Calculated properties

crystal & symmetry & functional & formation energy [eV/atom] \\
\hline
SrPbSb2O4Cl2 & Amm2 & TM & -1.88 \\
In2SnTeO8 & Cmmm & SCAN+rVV10 & -1.69 \\